Calculated properties

formula & space group & functional & result \\
\hline
monoclinic La2PdPtCu & P21/m & r²SCAN & states at the Fermi level per eV per atom of its element (La 5d) 0.79; states at the Fermi level per eV per atom of its element (La 4f) 0.079; states at the Fermi level per eV per atom of its element (Pd 4d) 0.12; states at the Fermi level per eV per atom of its element (Pt 5d) 0.13; states at the Fermi level per eV per atom of its element (Cu 3d) 0.078 \\
orthorhombic ZrCuGaAl & Pmmm & r²SCAN & states at the Fermi level per eV per atom of its element (Zr 4d) 0.76; states at the Fermi level per eV per atom of its element (Cu 3d) 0.13; states at the Fermi level per eV per atom of its element (Ga 4s) 0.009; states at the Fermi level per eV per atom of its element (Ga 4p) 0.15; states at the Fermi level per eV per atom of its element (Al 3p) 0.17 \\
hexagonal K6VP4 & P63mc & r2SCAN+rVV10 & states at the Fermi level per eV per atom of its element (V 3d) 0.046; states at the Fermi level per eV per atom of its element (P 3p) 2.22 \\
tetragonal Mg3Ag13 & P4mm & r²SCAN & states at the Fermi level per eV per atom of its element (Ag 4d) 0.033 \\
monoclinic Sc3CSeF & P21/m & r²SCAN & states at the Fermi level per eV per atom of its element (Sc 3d) 0.84; states at the Fermi level per eV per atom of its element (C 2p) 0.054; states at the Fermi level per eV per atom of its element (Se 4p) 0.055; states at the Fermi level per eV per atom of its element (F 2p) 0.027 \\
monoclinic Ba2AlS4 & P21/m & r2SCAN+rVV10 & states at the Fermi level per eV per atom of its element (Ba 5d) 0.009; states at the Fermi level per eV per atom of its element (Al 3p) 0.008; states at the Fermi level per eV per atom of its element (S 3p) 0.12 \\
tetragonal Sr2NiZn3Ge4 & P-4m2 & r²SCAN & states at the Fermi level per eV per atom of its element (Sr 4d) 0.33; states at the Fermi level per eV per atom of its element (Ni 3d) 0.89; states at the Fermi level per eV per atom of its element (Zn 3d) 0.017; states at the Fermi level per eV per atom of its element (Ge 4s) 0.053; states at the Fermi level per eV per atom of its element (Ge 4p) 0.45 \\
hexagonal RhPd2Pt & P63/mmc & r²SCAN & states at the Fermi level per eV per atom of its element (Rh 4d) 1.48; states at the Fermi level per eV per atom of its element (Pd 4d) 1.11; states at the Fermi level per eV per atom of its element (Pt 5d) 0.99 \\
Pd7AuGe2 & I4/mmm & r²SCAN & states at the Fermi level per eV per atom of its element (Pd 4d) 0.24; states at the Fermi level per eV per atom of its element (Au 5d) 0.21; states at the Fermi level per eV per atom of its element (Ge 4s) 0.073; states at the Fermi level per eV per atom of its element (Ge 4p) 0.36 \\
Fr3P & P63/mmc & r2SCAN+rVV10 & states at the Fermi level per eV per atom of its element (P 3p) 0.49 \\
trigonal Ba3Rh2HfO9 & P-3m1 & r²SCAN & states at the Fermi level per eV per atom of its element (Ba 5d) 0.091; states at the Fermi level per eV per atom of its element (Rh 4d) 2.04; states at the Fermi level per eV per atom of its element (Hf 5d) 0.059; states at the Fermi level per eV per atom of its element (O 2p) 0.38 \\
Ti2Si2AsSe & P4mm & r²SCAN & states at the Fermi level per eV per atom of its element (Ti 3d) 0.56; states at the Fermi level per eV per atom of its element (Si 3p) 0.12; states at the Fermi level per eV per atom of its element (As 4s) 0.010; states at the Fermi level per eV per atom of its element (As 4p) 0.37; states at the Fermi level per eV per atom of its element (Se 4p) 0.16 \\
antiperovskite Nd3AlC & - & r²SCAN & states at the Fermi level per eV per atom of its element (Nd 5d) 0.27; states at the Fermi level per eV per atom of its element (Al 3p) 0.42; states at the Fermi level per eV per atom of its element (C 2p) 0.41 \\
tetragonal Ca3AgIn12 & P4/mmm & r²SCAN & states at the Fermi level per eV per atom of its element (Ca 3d) 0.41; states at the Fermi level per eV per atom of its element (Ag 4d) 0.060; states at the Fermi level per eV per atom of its element (In 5s) 0.10; states at the Fermi level per eV per atom of its element (In 5p) 0.34 \\
monoclinic La6BiP2Te3 & C2/m & r2SCAN+rVV10 & states at the Fermi level per eV per atom of its element (La 5d) 0.59; states at the Fermi level per eV per atom of its element (La 4f) 0.079; states at the Fermi level per eV per atom of its element (Bi 6s) 0.002; states at the Fermi level per eV per atom of its element (Bi 6p) 0.091; states at the Fermi level per eV per atom of its element (P 3p) 0.038; states at the Fermi level per eV per atom of its element (Te 5s) 0.002 \\
orthorhombic BaCaPd2Al4 & Amm2 & r²SCAN & states at the Fermi level per eV per atom of its element (Ba 5d) 0.45; states at the Fermi level per eV per atom of its element (Ca 3d) 0.30; states at the Fermi level per eV per atom of its element (Pd 4d) 0.13; states at the Fermi level per eV per atom of its element (Al 3p) 0.38 \\
rhombohedral InP2S6 & R3 & r2SCAN+rVV10 & states at the Fermi level per eV per atom of its element (In 5s) 0.004; states at the Fermi level per eV per atom of its element (In 5p) 0.020; states at the Fermi level per eV per atom of its element (P 3p) 0.055; states at the Fermi level per eV per atom of its element (S 3p) 0.80 \\
orthorhombic Y5AsP4 & Immm & r²SCAN & states at the Fermi level per eV per atom of its element (Y 4d) 0.074; states at the Fermi level per eV per atom of its element (As 4s) 0.00; states at the Fermi level per eV per atom of its element (As 4p) 0.085; states at the Fermi level per eV per atom of its element (P 3p) 0.069 \\
ScMgPtGa & F-43m & r²SCAN & states at the Fermi level per eV per atom of its element (Sc 3d) 0.78; states at the Fermi level per eV per atom of its element (Pt 5d) 0.28; states at the Fermi level per eV per atom of its element (Ga 4s) 0.047; states at the Fermi level per eV per atom of its element (Ga 4p) 0.38 \\
tetragonal Pd4Au4Sn & I4/mmm & r²SCAN & states at the Fermi level per eV per atom of its element (Pd 4d) 0.37; states at the Fermi level per eV per atom of its element (Au 5d) 0.11; states at the Fermi level per eV per atom of its element (Sn 5s) 0.15; states at the Fermi level per eV per atom of its element (Sn 5p) 0.39 \\
trigonal LaScGa2Al2 & P-3m1 & r²SCAN & states at the Fermi level per eV per atom of its element (La 5d) 0.75; states at the Fermi level per eV per atom of its element (La 4f) 0.13; states at the Fermi level per eV per atom of its element (Sc 3d) 1.00; states at the Fermi level per eV per atom of its element (Ga 4s) 0.039; states at the Fermi level per eV per atom of its element (Ga 4p) 0.24; states at the Fermi level per eV per atom of its element (Al 3p) 0.28 \\
rhombohedral TaNb2VTe8 & R3m & r2SCAN+rVV10 & states at the Fermi level per eV per atom of its element (Ta 5d) 0.93; states at the Fermi level per eV per atom of its element (Nb 4d) 0.77; states at the Fermi level per eV per atom of its element (V 3d) 0.65; states at the Fermi level per eV per atom of its element (Te 5s) 0.008; states at the Fermi level per eV per atom of its element (Te 5p) 0.15 \\
tetragonal La5InGa2 & I4/mcm & r²SCAN & states at the Fermi level per eV per atom of its element (La 5d) 1.08; states at the Fermi level per eV per atom of its element (La 4f) 0.10; states at the Fermi level per eV per atom of its element (In 5s) 0.022; states at the Fermi level per eV per atom of its element (In 5p) 0.30; states at the Fermi level per eV per atom of its element (Ga 4s) 0.033; states at the Fermi level per eV per atom of its element (Ga 4p) 0.48 \\
Ta4CoGe & P4/mcc & r²SCAN & states at the Fermi level per eV per atom of its element (Ta 5d) 0.67; states at the Fermi level per eV per atom of its element (Co 3d) 0.50; states at the Fermi level per eV per atom of its element (Ge 4s) 0.013; states at the Fermi level per eV per atom of its element (Ge 4p) 0.049 \\
orthorhombic SrYCu10 & Pmmm & r²SCAN & states at the Fermi level per eV per atom of its element (Sr 4d) 0.57; states at the Fermi level per eV per atom of its element (Y 4d) 1.00; states at the Fermi level per eV per atom of its element (Cu 3d) 0.13 \\
tetragonal NiAu2Zn4 & I4/mmm & r²SCAN & states at the Fermi level per eV per atom of its element (Ni 3d) 0.50; states at the Fermi level per eV per atom of its element (Au 5d) 0.079; states at the Fermi level per eV per atom of its element (Zn 3d) 0.009 \\
orthorhombic ScRuB2 & Pnma & r²SCAN & states at the Fermi level per eV per atom of its element (Sc 3d) 0.42; states at the Fermi level per eV per atom of its element (Ru 4d) 0.99; states at the Fermi level per eV per atom of its element (B 2p) 0.24 \\
YAgIn & P-62m & r²SCAN & states at the Fermi level per eV per atom of its element (Y 4d) 0.63; states at the Fermi level per eV per atom of its element (Ag 4d) 0.040; states at the Fermi level per eV per atom of its element (In 5s) 0.023; states at the Fermi level per eV per atom of its element (In 5p) 0.30 \\
monoclinic Y6Bi5Sb & C2/m & r2SCAN+rVV10 & states at the Fermi level per eV per atom of its element (Y 4d) 0.15; states at the Fermi level per eV per atom of its element (Bi 6s) 0.00; states at the Fermi level per eV per atom of its element (Bi 6p) 0.086; states at the Fermi level per eV per atom of its element (Sb 5s) 0.00; states at the Fermi level per eV per atom of its element (Sb 5p) 0.072 \\
tetragonal La2Au4GaGe3 & P-4m2 & r²SCAN & states at the Fermi level per eV per atom of its element (La 5d) 0.58; states at the Fermi level per eV per atom of its element (La 4f) 0.11; states at the Fermi level per eV per atom of its element (Au 5d) 0.11; states at the Fermi level per eV per atom of its element (Ga 4s) 0.098; states at the Fermi level per eV per atom of its element (Ga 4p) 0.30; states at the Fermi level per eV per atom of its element (Ge 4s) 0.043 \\
ZrPS & P4/nmm & r²SCAN & states at the Fermi level per eV per atom of its element (Zr 4d) 0.60; states at the Fermi level per eV per atom of its element (P 3p) 0.14; states at the Fermi level per eV per atom of its element (S 3p) 0.088 \\
tetragonal ScPdAgAu & I-4m2 & r²SCAN & states at the Fermi level per eV per atom of its element (Sc 3d) 0.72; states at the Fermi level per eV per atom of its element (Pd 4d) 0.12; states at the Fermi level per eV per atom of its element (Ag 4d) 0.039; states at the Fermi level per eV per atom of its element (Au 5d) 0.045 \\